DFT results

At the the study of doping limits (r2SCAN+rVV10, against HSE06's band edges) level, the indium gallium arsenide In4GaAs5 (space group I-4m2) shows a lowest Fermi level attainable by p-type doping, referenced to the VBM of -0.64 eV and an n-type doping limit below the CBM of -1.01 eV.
At the HSE06 level, Be1 Ge1 N2 (space group P21) shows a total magnetic moment per atom of 0.00 Bohr magnetons per atom.
At the r2SCANh level, O47 Sb32 Se1 (space group P1) shows a total magnetic moment per atom of 0.00 Bohr magnetons per atom.
According to r2SCAN+D4, Cd1 F32 Ge15 (space group P1) has a volume of 15.9 A^3/atom.
At the r²SCAN level, Ca1 N2 Si1 Ti3 (space group P4/nmm) shows a ΔEf of -1.36 eV/atom.
At the r2SCAN+rVV10 level, the thallium silicide TlSi6 (space group R-3m) (spin polarization neglected) shows a volume of 21.7 A^3/atom.
According to r2SCAN+rVV10, I1 Sb1 Se2 Sn1 (space group P321) has a sliding barrier ΔE_slide of 0.53 meV Å⁻² and an energy barrier for interlayer sliding at the more resistant gap if two exist of 1.04 meV Å⁻².
According to r²SCAN, the hafnium thallium lead boride Hf5TlPbB8 (space group P3m1) has a signed distance to the hull of all other phases (positive above) of 51 meV/atom and a total DOS at the Fermi energy of 0.19 per eV per atom.
According to r²SCAN, LaNiGa7 (space group Cmcm) has a total magnetic moment per atom of 0.00 Bohr magnetons per atom.
According to HSE06, As5 In7 Te3 (space group P3m1) has a calculated minimum vertical gap between the valence and conduction bands of 0.92 eV and a calculated band gap in the presence of spin-orbit coupling of 0.74 eV.
At the r2SCAN+rVV10 level, S16 Se13 Sn2 W8 (space group P-1) shows a calculated band-gap energy of 0.69 eV.
According to HSE06, the potassium copper platinum sulfide K2Cu2Pt3S8 (space group C2/m) has a calculated band-gap energy of 1.19 eV.
According to r²SCAN, a (110)-oriented surface of GdNi4Al intermetallic (space group Cmmm) (remark: on the GdNi side of (110), O next to Gd, H to Ni) has a dissociation barrier of adsorbed H2O (r2SCAN) of 0.09 eV and a r²SCAN transition state energy for dissociative chemisorption of H2O of -0.73 eV.
According to r2SCAN+D4, Ge1 S1 Se1 (space group P42/nmc) has a mass density of 4.06 g/cc and a signed distance to the hull of all other phases (positive above) of 23 meV/atom. Experiment gives Ge1 S1 Se1 (α) a density of 4 g/cm³.
According to DD-RSH-CAM with spin-orbit coupling, SnOF2 (space group Pnma) has a calculated band-gap energy of 7.03 eV.
At the r²SCAN level, Pd6Au3In (space group R-3m) shows a shear modulus μ of 36 GPa and a Young modulus of 101 GPa.
According to r²SCAN, a (10-1)-oriented surface of potassium scandium niobium sulfide KSc2NbS4 (space group P2/c) (remark: perhaps lowered by a distortion) has a surface energy of 0.55 J/m2.
At the r2SCAN+U level, the calcium molybdenum oxide CaMo2O4 (space group Fd-3m) shows a volume of 13.7 A^3/atom.
At the r2SCAN+rVV10 level, B2 N4 Sr3 (space group Pm-3m) shows a volume of 16.3 A^3/atom.
According to r²SCAN, ReB3 (rhenium triboride) (space group R-3m) has a mass density of 10.02 g/cc, a signed distance to the hull of all other phases (positive above) of 227 meV/atom, an atomisation energy per atom of 6.65 eV/atom and a total DOS at the Fermi energy of 0.36 per eV per atom.
At the r2SCAN+rVV10 level, a (0001)-oriented surface of LiSbO3 (lithium antimonate) (space group R-3) (against: InP) shows an ionisation energy I at the semilocal level of 7.26 eV and an electron affinity Eea calculated with a semilocal XC functional of 3.50 eV.
According to r2SCAN+rVV10, MgIn10Se16 (space group P-4m2) has a mass density of 5.66 g/cc, a signed distance to the hull of all other phases (positive above) of 6 meV/atom and an atomisation energy per atom of 3.38 eV/atom.
At the r2SCAN, harmonic level, the barium zinc hydride BaZnH4 (space group Pnma) shows a r2SCAN-calculated lowest optical vibrational frequency at Γ (minus sign for imaginary modes) of 44 1/cm, a r2SCAN wavenumber of the highest optical mode at Γ excluding the non-analytical term of 1632 1/cm, a r2SCAN minimum phonon frequency ω_min over cell-doubling modes (< 0 if imaginary) of 37 1/cm, a wavenumber of the largest imaginary mode at the r²SCAN level (written as negative, 0 if absent) of 0 1/cm, a highest phonon frequency calculated with r2SCAN of 1639 1/cm and a r²SCAN mean phonon frequency of 663 1/cm.
At the r²SCAN level, KCuZnTiSe3S (space group Ama2) shows a mass density of 3.89 g/cc, a signed distance to the hull of all other phases (positive above) of 42 meV/atom and an atomisation energy per atom of 3.76 eV/atom.